First-principles data

1. Mg₂Sc₂S₂Se₃ (No. 164): r2SCAN+D3(BJ) mean electron effective mass 4.00 electron masses
2. GaBr₂I (No. 194): MVS mean electron effective mass 0.66 electron masses
3. Pb5S4Se (R-3m): HISS+SOC (remark: doubtful) mean electron effective mass 0.08 electron masses
4. Na₂CuPS₄ (No. 82): r²SCAN mean electron effective mass 1.72 electron masses